Q: What does HSE06 give for a Si interstitial defect in tetragonal BaTiO3 (using elemental reference phases for the atomic chemical potentials) (remark: the perfect host is probably unstable at 0 K; a lower state may be missing; not checked against measurements)?
A: The defect formation energy E^f for a mid-gap Fermi level is -1.57 eV, the thermodynamically stable charge state at EF = E_VBM + Eg/2 is 4 e and the formation energy E_f of the defect with charge +4 for a Fermi level at the top of the valence band is -8.31 eV.

Q: What does ωB97M-V//ωB97X-D3(BJ) give for the gas-phase dissociation ZrCpCl⁻ → ZrCl⁻ + Cp (remark: not checked against measurements; a ground state's spin is unsure)?
A: The fragmentation energy at 0 K is 4.53 eV.